[r²SCAN+rVV10] FInO3Te [P2_1/c, monoclinic], at 300 K: frequency below which phonons contribute 50% of κL in 100 nm grains = 49 1/cm, frequency below which phonons contribute 90% of κL in 100 nm grains = 165 1/cm
[r²SCAN] AuGaS2 [Cc], at 300 K: frequency below which phonons contribute 50% of κL in 100 nm grains = 36 1/cm, frequency below which phonons contribute 90% of κL in 100 nm grains = 121 1/cm
[r²SCAN+U] BaCo2(AsO4)2 (BCAO) [R-3, rhombohedral], at 600 K: frequency below which phonons contribute 50% of κL in 100 nm grains = 67 1/cm, frequency below which phonons contribute 90% of κL in 100 nm grains = 254 1/cm
[r²SCAN] Ba2ZnWO6 [Fm-3m], at 300 K: frequency below which phonons contribute 50% of κL in 100 nm grains = 100 1/cm, frequency below which phonons contribute 90% of κL in 100 nm grains = 383 1/cm
[r²SCAN+U] MnO6SbSr [P312, trigonal], at 300 K: frequency below which phonons contribute 50% of κL in 100 nm grains = 67 1/cm, frequency below which phonons contribute 90% of κL in 100 nm grains = 164 1/cm
[r²SCAN+rVV10] AuF (gold(I) fluoride) [P2_1/m, monoclinic], at 600 K: frequency below which phonons contribute 50% of κL in 100 nm grains = 66 1/cm, frequency below which phonons contribute 90% of κL in 100 nm grains = 179 1/cm
[r²SCAN+rVV10] HgTe2Zn [P-4m2, tetragonal], at 300 K: frequency below which phonons contribute 50% of κL in 100 nm grains = 41 1/cm, frequency below which phonons contribute 90% of κL in 100 nm grains = 83 1/cm
[r²SCAN+U] CoIn2GeO6 [R3], at 300 K: frequency below which phonons contribute 50% of κL in 100 nm grains = 83 1/cm, frequency below which phonons contribute 90% of κL in 100 nm grains = 198 1/cm
[r²SCAN] VO2F [Cc], at 600 K: frequency below which phonons contribute 50% of κL in 100 nm grains = 125 1/cm, frequency below which phonons contribute 90% of κL in 100 nm grains = 773 1/cm
[r²SCAN] K3PuO4(OH)2·2H2O [P2_1/c, monoclinic], at 300 K: frequency below which phonons contribute 50% of κL in 100 nm grains = 40 1/cm, frequency below which phonons contribute 90% of κL in 100 nm grains = 147 1/cm
[r²SCAN] LiNbO3-type lithium osmate [R3c, rhombohedral], at 600 K: frequency below which phonons contribute 50% of κL in 100 nm grains = 93 1/cm, frequency below which phonons contribute 90% of κL in 100 nm grains = 343 1/cm
[r²SCAN] Mg2ScNbO6 [R3], at 600 K: frequency below which phonons contribute 50% of κL in 100 nm grains = 102 1/cm, frequency below which phonons contribute 90% of κL in 100 nm grains = 263 1/cm